Simulation summary

Crystal  Symmetry  Case  Functional  Remark  Result
the reaction SiClF3* → SiClF2* + F* on Si-terminated NiSi2(111)  -  -  rev-vdW-DF2  -  d_TS(F-Si), breaking bond 1.78 Å; ν_imag of the transition state (magnitude, slab frozen) 69 cm^-1; q_ads(TS), net Bader charge -0.52 e; E_ZPE(TS) − E_ZPE(IS) -0.04 eV
propane adsorbed on hydroxylated α-Al2O3(0001), with 15.3 bridging OH per nm²  -  coverage 0.73 per nm², intact  r²SCAN+rVV10  -  distortion energy of the surface on adsorption 0.00 eV; adsorbate distortion energy 0.00 eV; interaction energy of the deformed adsorbate and surface -0.34 eV; dispersion component of the adsorption energy from the nonlocal correlation functional -0.21 eV
aqueous reaction with reactants H2O2 and In(OH)2(SbH2)(H2O) and products H2O and In(OH)2(OSbH2)(H2O)  -  undissociated molecules at 1 mol/L in pure water, no explicit solvent  PBE0-D3(BJ)/SMD//B3LYP-D4  checked against only a few measurements  change in Gibbs energy on reaction at 25 °C -266.4 kJ mol⁻¹
freestanding ZrO2 membrane with (001) faces and 6 cation layers, derived from the tetragonal P42/nmc polymorph  -  indexed on a 3.6 × 3.6 × 5.2 Å cell, with 4 H2O taken up on each face per 26 Å² cell  HSE06 on r²SCAN+rVV10 geometries  this method missed its lab check; it may have no barrier to the lower form; some molecules are loosely bound and turn easily; sensitive to the arrangement of H; only metastable; the k-mesh can miss a band edge  bulk-referenced ionization potential (average of the two surfaces) 8.26 eV
Si  Fd-3m, #227  substitutional Co on the Si site at the interstitial-type Frank partial dislocation, Burgers vector 1/3⟨111⟩, line along ⟨110⟩, fault plane (111), core structure: 5/7 ring, with every atom fourfold, one defect per 15.4 Å of line  r²SCAN  this method missed its lab check  dislocation binding energy with the Fermi level at the middle of the band gap, positive if attractive, defect charge -1 in the bulk and 0 at the dislocation core 1.52 eV; defect–dislocation binding energy for q = +1, positive for attraction 1.50 eV; defect–dislocation binding energy for q = 0, positive for attraction 1.42 eV; defect–dislocation binding energy for q = -1, positive for attraction 1.54 eV
amorphous mixed oxide of indium, gallium and zinc in the atomic proportions 1:1:2  -  O atom (bonded to 3 In and 1 Zn; to 2 In and 2 Zn without the defect; 2.97 Å from the defect) at an O vacancy (charge 0; the missing O was bonded to 1 In, 1 Ga and 2 Zn; nearest metals Ga at 1.7 Å, Zn at 1.7 Å, In at 1.8 Å, Zn at 2.3 Å and In at 3.4 Å)  HSE06 on r²SCAN geometries  such values missed their lab check; a learned potential made the glass  ¹⁷O QCC (C_Q) 2.61 MHz
MoOCl3 adsorbed on Mo/Si-terminated tetragonal MoSi2(110)  -  -  optB88-vdW//rev-vdW-DF2  the same calculation in rev-vdW-DF2 missed its lab check on binding energies  ΔG of adsorption at 200 °C and a pressure of 10 Pa, harmonic adsorbate model -3.01 eV; ΔG of adsorption at 300 °C and a pressure of 10 Pa, harmonic adsorbate model -2.69 eV; ΔG of adsorption at 400 °C and a pressure of 10 Pa, harmonic adsorbate model -2.38 eV
InGaZnO4 in the amorphous state  -  Ga atom (bonded to 4 O; 2.23 Å from the defect) at an O vacancy (charge +2; the missing O was bonded to 1 In, 2 Ga and 1 Zn; nearest metals Ga at 2.2 Å, Ga at 2.2 Å, In at 2.3 Å, Zn at 2.7 Å and In at 3.3 Å)  LAK on r²SCAN geometries  such values missed their lab check; a learned potential made the glass  ⁷¹Ga C_Q -6.5 MHz
rutile TiO2 with 2 Al for Ti and 1 Mo for Ti in 8 formula units  -  lowest arrangement found, stress-free, space group Imm2  r²SCAN+rVV10  not checked against measurements  maximum oxygen offset with respect to its site in the ideal structure 0.08 Å
4H-SiC  -  oxygen at an interstitial site (O_i), net spin 1 μB at charge -1 and 0 μB at charge -2, in a metastable form at charge -1  HSE06  one charge is never the lowest (negative U); the carrier changes its orbital on the way; from an extrapolated curve; such barriers missed their lab check, and real ones can be far lower  classical h⁺ capture barrier (CCD curve crossing, q_initial = -2) 0.07 eV
Ru(0001) with one top-layer Ru atom replaced by I  -  I relaxes off the site  rev-vdW-DF2  -  z(I) − z(top atoms of clean surface) 1.29 Å; distance of I from the ideal lattice position 1.29 Å; I–Ru nearest-neighbour distance 3.03 Å; Bader effective charge of I -0.18 e; maximum host-atom displacement Δr_max 0.07 Å
HfCl4 on bare NiSi(010), Miller indices referred to the Pnma cell with b as the short axis  -  coverage 0.89 per nm², intact  r²SCAN+rVV10  the thin slab distorts; the surface is metastable, as it has a lower form  distortion energy of the surface on adsorption 0.47 eV; adsorbate distortion energy 3.04 eV; interaction energy of the deformed adsorbate and surface -5.58 eV; dispersion component of the adsorption energy from the nonlocal correlation functional -0.64 eV; ZPE change on adsorption 0.03 eV; highest harmonic vibrational frequency of the adsorbate 367 cm^-1
BP  F-43m  perfect 60° dislocation, Burgers vector 1/2⟨110⟩, line along ⟨110⟩, glide plane (111), core structure: glide set, with a 5/7 ring and a single period, dipole array with cores 16 Å apart  r²SCAN  not checked against measurements  minimum relative change in atomic Voronoi volume at the B core, relative to bulk -10.1 %; max[(V_Voronoi − V_bulk)/V_bulk] over atoms at the B core 17.4 %
H-terminated Si0.5Ge0.5(100)-(2×1) with one H per dimer atom  -  etch step (*Ge)(*Si)SiF2 + HF(g) → (*Ge)SiF3 + *SiH (HF breaking the Si-Si back bond; once the site has reacted with 1 HF), at the Si that starts bonded to F at 1.60, F at 1.61, Si at 2.35 and Ge at 2.39 Å, whose 2.35 Å bond breaks, 1.22 nm² cell  r²SCAN+rVV10  one random arrangement of the alloy  Si-F distance at the transition state (a bond that the reaction forms) 1.84 Å; Si-H distance at the transition state (a bond that the reaction forms) 1.82 Å; fluorine–hydrogen separation in the transition state for the bond that breaks 1.15 Å; scissile Si–Si bond length in the transition-state geometry 2.74 Å; lower-bound value of the transition structure's imaginary frequency 804 cm^-1
amorphous mixed oxide of indium, gallium and zinc in the atomic proportions 1:2:1  -  Ga atom (bonded to 4 O; 2.65 Å from the defect) at interstitial H (charge +1; as a hydroxyl; nearest metals Ga at 2.4 Å, Ga at 2.4 Å, Zn at 2.4 Å, Ga at 2.7 Å and Zn at 2.8 Å)  r²SCAN  such values missed their lab check; a learned potential made the glass  ⁷¹Ga C_Q 16.3 MHz; EFG asymmetry parameter η 0.74
polar orthorhombic (Pca21) HfO2 with Ca on 3.12% of the cation sites and compensating vacancies on 1.56% of the O sites  -  (001) film at 0% biaxial strain, one quasi-random Hf31CaO63 cell, uniform polarization reversal with oxygen crossing the cation planes, through Pbcm  r²SCAN+rVV10  not checked against measurements  polarization reversal barrier 167.9 meV per formula unit; relative energy of the reversed state (initial state = 0, dopants not redistributed) -0.1 meV per formula unit; switched charge density along c divided by two (P_s) 66.5 μC cm⁻²
(2×1) Ge(100) with one hydrogen atom chemisorbed on each atom of the surface dimers  -  etch step (*Ge)2(*GeH)GeH + H2O(g) → (*Ge)2(*GeH)Ge(OH) + H2(g) (H2O replacing H), 1.28 nm² cell  r²SCAN+rVV10  -  dipole change Δμ per cell along the outward surface normal (TS minus starting surface) 0.05 e Å; TS Hirshfeld charge (reacting Ge atom) 0.16 e; TS Hirshfeld charge (reacting O atom) -0.23 e; change in outward dipole moment per cell after the reaction step and removal of any gaseous product, relative to the surface before the step -0.02 e Å
α-cristobalite SiO2(101) with 4.9 single silanols per nm²  -  C atom (in C16H41N4Nb; bonded to 2 H, N and C; C-N 1.46 Å, C-C 1.53 Å; one of 5 alike) of reacted Nb(NtBu)(NEt2)3 (turned into C16H41N4Nb (with H2 from the slab, on O)), coverage 0.61 per nm²  PBEsol ΔSCF on r²SCAN+rVV10 geometries  not checked against measurements; other products may be lower  core-level C 1s binding-energy shift (relative to C bonded to 2 H, N and C in gaseous Nb(NtBu)(NEt2)3) 0.71 eV
amorphous Ga-Zn mixed oxide with a molar Ga-to-Zn ratio of 1:5  -  Zn atom (bonded to 4 O; 2.45 Å from the defect) at interstitial H (charge +1; as a hydroxyl; nearest metals Zn at 2.4 Å, Zn at 2.4 Å, Zn at 2.6 Å, Zn at 2.8 Å and Zn at 2.8 Å)  r²SCAN  not checked against measurements; a learned potential made the glass; includes a lasting rearrangement of the glass; without the cell's charged background, about 0.2 eV higher per unit of positive charge; with the core hole its sign may differ  initial-state ΔBE(Zn 1s) vs. the Zn mean in the defect-free film 0.31 eV; Zn 1s binding energy shift without final-state effects, relative to the same atom in the absence of the defect 0.17 eV
ZnO (space group P63mc) doped with 1.2×10²¹ cm⁻³ Ge (2.78% of the Zn sublattice)  -  periodic array of neutral dopants, at the undoped r2SCAN lattice, no spin-orbit coupling  r²SCAN  not checked against measurements  VBM shift upon doping, with host-core alignment -0.019 eV; unfolded weight at the valence band edge E_v 86 %; VBM weight on Ge 0.0 %; ΔE_C on doping (host-core aligned) -0.208 eV; CBM spectral weight 95 %; germanium character of the conduction band edge 3.7 %
gas-phase reaction ZnEt2(thf) → ZnEt2 + THF  -  thf: tetrahydrofuran  ωB97M-V//PBE0-D3(BJ)  not checked against measurements  bond dissociation enthalpy (BDE) at 298 K 32.5 kJ mol⁻¹; Gibbs free energy of reaction at 298 K and 1 bar -17 kJ mol⁻¹; Gibbs free energy of reaction at 500 K and 1 bar -53 kJ mol⁻¹; Gibbs free energy of reaction at 700 K and 1 bar -88 kJ mol⁻¹
W-doped t-HfO2 (P42/nmc) with 6.25% of cation sites substituted and 3.12% of cation sites vacant for charge compensation  -  stress-free, one quasi-random Hf29W2O64 cell  r²SCAN+rVV10  not checked against measurements; the tetragonal cell is distorted, and is tetragonal only on average  shortest edge length of the pseudo-cubic unit cell 5.053 Å; intermediate pseudocubic lattice parameter 5.064 Å; longest pseudocubic lattice parameter 5.214 Å
the reaction MoO2Br2* → MoOBr2* + O* on Mo(110) precovered with 3.6 Br per nm²  -  1.12 nm² cell  r²SCAN+rVV10//rev-vdW-DF2  the same calculation in rev-vdW-DF2 missed its lab check on clean surfaces' barriers; the layer rearranges into a higher form than its reference, and a lower one may exist  E_a,app (from the gas-phase reactant) -4.67 eV; coverage-induced shift of the transition-state energy from its clean-surface value, both relative to the gas phase 1.04 eV
[SiO2(OH)2]²⁻ + C6H6O2 ⇌ [SiO(C6H4O2)(OH)2]²⁻ + H2O in water  -  ligand, in any protonation state: catecholate  r²SCAN-D4/SMD//B3LYP-D4 with 12 explicit outer waters  not checked against measurements, and ωB97M-V/SMD's mean absolute error on binding constants is 1.8 log units  log K at 25 °C 0.4
Pb-doped Si (Fd-3m, 3.12 at.% substitutional Pb, 1.5×10²¹ cm⁻³)  -  periodic array of neutral dopants, at the undoped r2SCAN lattice, no spin-orbit coupling  LAK on r²SCAN geometries  not checked against measurements  rms electron–impurity matrix element times supercell volume at momentum transfer 1.15 Å⁻¹, 0.13 eV from the band edge 33 eV Å³
SiO2 on (001) silicon (model 3)  -  Si atom (bonded to 2 O at 1.65 to 1.66 Å and 2 Si at 2.31 to 2.35 Å; 0.7 Å from the defect's centre; 0.9 Å into the Si from the interface) at a regular Si-Si bond with added F (charge -1; 0.4 Å into the Si from the interface) in a stack  HSE06 ΔSCF  atoms' shifts narrowly missed their lab check; one small model of the interface; the passivant doesn't stay bonded at the defect; the named bond stays whole, and another breaks; the frozen core made Si's shifts 12% too large in test molecules  ΔBE(Si 2p) vs. the interior mean of defect-free Si 1.31 eV
β-Si3N4(0001) with 6.0 OH and 6.0 NH per nm², carrying the product of Mo(CO)6 → Mo(CO)5* + CO  -  reaction Mo(CO)5* + H2 → Mo(CO)5(H2) (which leaves the surface), 1.50 nm² cell, gas at 10 Pa  transition-state theory on r²SCAN+rVV10  not checked against measurements; the saddle may be that of another motion; the slab has a lower form  Arrhenius activation energy of the reaction from the adsorbed state at 250 °C 0.64 eV; log10 of the prefactor of the reaction from the adsorbed state in s⁻¹ at 250 °C 12.7; decadic logarithm of the rate coefficient in s⁻¹ for reaction out of the adsorbed state at 250 °C 6.5; base-10 logarithm of the reverse rate coefficient in s⁻¹ at 250 °C 8.1; log10 of the reaction probability at 250 °C -6.6
pristine rhodium (111) substrate  -  S atom (in OS; bonded to O, and to 3 Rh of the surface) of reacted SOCl2 (split into OS (on Rh) and 2 × Cl (on Rh)), coverage 1.01 per nm²  PBEsol ΔSCF on r²SCAN+rVV10 geometries  not checked against measurements; other products may be lower  S 2p3/2 binding energy plus the adsorbate-free surface's work function, minus the 2p3/2 binding energy of S bonded to O and 2 Cl in gas-phase SOCl2 -4.89 eV
clean amorphous HfO2 surface  -  etch step *OH + *OH → *O + H2O(g) (H2O forming from OH and a neighbouring OH; once the site has reacted with 2 HCl), 1.19 nm² cell  HSE06-D3(BJ)//r²SCAN+rVV10  not checked against measurements; one patch of a glass that a learned potential made; the initial surface may have a lower form  ΔE‡ 1.22 eV; activation energy of the reverse reaction, measured from the adsorbed products 0.29 eV
hexagonal GaN  -  gold dopant on a gallium site (AuGa), net spin 2 μB at charge 0 and 1 μB at charge -1  HSE06  such barriers missed their lab check, and real ones can be far lower  ΔE_b for e⁻ capture (Marcus), initial charge state 0 0.86 eV; Marcus activation energy for hole capture by the defect in charge state -1 0.65 eV
CH3N(CH3)CH2CNCH3 adsorbed on Si-terminated CoSi2(111)  -  -  optB88-vdW//rev-vdW-DF2  the same calculation in rev-vdW-DF2 missed its lab check  ΔE_form with CH4, NH3 and H2 gases as the energy reference 4.00 eV
O–Te pair (neutral atoms, isolated)  -  lowest electronic state found, relative to the separate atoms  scalar-relativistic PBE0  not checked against measurements  V(r = 0.5 Å) 846.0 eV; V(r = 0.6 Å) 475.8 eV; V(r = 0.7 Å) 282.6 eV; V(r = 0.8 Å) 176.5 eV; V(r = 0.9 Å) 112.7 eV; V(r = 1 Å) 68.39 eV